We ran r2SCAN+U on Cu2InF6 (space group P-1, #2) and found that its nearest-neighbour Cu–F distance is 1.87 angstrom and its nearest-neighbour In–F distance is 2.08 angstrom.